HSE06 predicts that Cr3Si (Pm-3n, no. 223) (-1.2% (110) biaxial strain) has a density of states within about 0.2 eV of the Fermi level of 0.493 states/eV per atom, an energy relative to the unstrained cell of 5.715 meV/atom and a mean in-plane stress, positive in tension of -7.139 GPa. HSE06 gives Al3PTe2 (I4/mmm) (remark: doubtful: it relaxed to a cell whose proportions differ from the given one's by over 8%) an elastic constant C33 of 13.83 GPa, an elastic constant C44 of 6.65 GPa and a Poisson's ratio (Hill average) of 0.221.